Computed values

Crystal  Case  Functional  Remark  ZPE-uncorrected reaction energy (electronic energies only) [eV]  ΔG at 200 °C with each gas at 1 bar [eV]  ΔG at 300 °C with each gas at 1 bar [eV]  ΔG at 400 °C with each gas at 1 bar [eV]
the reaction Mo(PF3)6(g) + 2 SiH4(g) → MoSi2(s) + 6 PF3(g) + 4 H2(g)  -  r2SCAN+rVV10//rev-vdW-DF2  this method missed its lab check, putting depositions too far uphill  2.53  -2.86  -3.87  -4.87
reaction Co(EtCp)2(g) → Co(s) + 5/3 cyclo[C(CHCH3)CHCHCHCH](g) + 7/6 C2H4(g)  -  optB88-vdW//rev-vdW-DF2  this method missed its lab check, putting depositions too far uphill  1.90  0.23  -0.08  -0.39
reaction MoCp(CO)2(NO)(g) + 5 O2(g) → Mo(s) + 6 CO2(g) + CO(g) + 5/2 H2(g) + 1/2 N2(g)  -  r2SCAN+rVV10//rev-vdW-DF2  this method missed its lab check, putting depositions too far uphill  -20.27  -22.87  -23.33  -23.80
reaction Co(iPr-dad)2(g) + 2 SiHCl3(g) → CoSi(s) + SiCl4(g) + 4 CH3CHCH2(g) + 4 HCN(g) + 2 H2(g) + 2 HCl(g)  iPr-dad: 1,4-diisopropyl-1,4-diazabutadiene  r2SCAN+rVV10//rev-vdW-DF2  this method missed its lab check, putting depositions too far uphill  9.71  1.05  -0.52  -2.09
reaction 53/16 Mo3Si(s) + SiH3N(CH3)2(g) → 19/16 Mo5Si3(s) + 1/4 Si3N4(s) + 2 Mo2C(s) + 9/2 H2(g)  -  RPBE//rev-vdW-DF2  not checked against measurements  -0.62  -3.06  -3.41  -3.78
reaction 5/6 NbSi2(s) + Nb(CH3)3Cl2(g) → 11/6 NbC(s) + 7/6 SiC(s) + 1/2 SiCl4(g) + 9/2 H2(g)  -  optB88-vdW//rev-vdW-DF2  this method missed its lab check, putting depositions too far uphill  -1.41  -4.04  -4.41  -4.79
reaction 1/2 CoSi(s) + SiH2I2(g) → 1/2 CoSi2(s) + 1/2 SiI4(g) + H2(g)  -  rev-vdW-DF2  not checked against measurements  -0.20  -0.38  -0.41  -0.44
reaction 5/2 Zn(C2H5)2(g) + RuF5(g) → Ru(s) + 5/2 ZnF2(g) + 5/2 C2H4(g) + 5/2 C2H6(g)  -  RPBE//rev-vdW-DF2  this method missed its lab check, putting depositions too far uphill  -5.06  -7.51  -7.99  -8.45
the reaction Rh(acac)(cod)(g) + 41/6 Zn(C2H5)2(g) → Rh(s) + 41/6 Zn(g) + CH2CO(g) + 56/3 C2H4(g) + CO(g) + 16/3 H2(g)  acac: acetylacetonate, cod: 1,5-cyclooctadiene  RPBE//rev-vdW-DF2  this method missed its lab check, putting depositions too far uphill  15.49  -2.95  -6.34  -9.70
the reaction 2 RhAl(s) + [RhCl3]2(g) → 2 AlCl3(s) + 4 Rh(s)  -  RPBE//rev-vdW-DF2  this method missed its lab check, putting depositions too far uphill  -4.90  -3.49  -3.21  -2.94
reaction 3 Ir(s) + SiH(CH3)3(g) → Ir3Si(s) + 1/2 C(s) + 5/2 CH4(g)  -  RPBE//rev-vdW-DF2  not checked against measurements  -1.81  -2.54  -2.69  -2.83
reaction TiBr4(g) + 13 AlH(CH3)2(g) → Al3Ti(s) + 6 Al(CH3)3(g) + 4 Al(CH3)2Br(g) + 13/2 H2(g)  -  RPBE//rev-vdW-DF2  this method missed its lab check, putting depositions too far uphill  -6.79  -6.78  -6.84  -6.90
reaction WOF4(g) + 5 SiH3Cl(g) → WSi2(s) + 2 SiF2(g) + SiO(g) + 5 H2(g) + 5 HCl(g)  -  rev-vdW-DF2  this method missed its lab check, putting depositions too far uphill  3.62  -0.81  -1.66  -2.51
reaction Cu(hfac)(vtms)(g) + 3 Al(CH3CH(CH2)CH3)3(g) → CuAl2(s) + Al(CH3CH(CH2)CH3)2(hfac)(g) + vtms(g) + 7/2 CH3CH(CH3)CH3(g) + 7/2 CH3C(CH2)CH3(g)  hfac: hexafluoroacetylacetonate, vtms: vinyltrimethylsilane, SiC5H12  r2SCAN+rVV10//rev-vdW-DF2  this method missed its lab check, putting depositions too far uphill  -2.48  -6.23  -6.97  -7.70
reaction NbCl5(g) + 11/2 Si2Cl6(g) + H2(g) → NbSi2(s) + 9 SiCl4(g) + 2 HCl(g)  -  rev-vdW-DF2  this method missed its lab check, putting depositions too far uphill  -0.80  -2.71  -3.06  -3.39
reaction NiCp2(g) + SiH3CH3(g) → NiSi(s) + 2 CpH(g) + 1/2 C2H4(g) + H2(g)  -  optB88-vdW//rev-vdW-DF2  this method missed its lab check, putting depositions too far uphill  -1.04  -1.91  -2.09  -2.26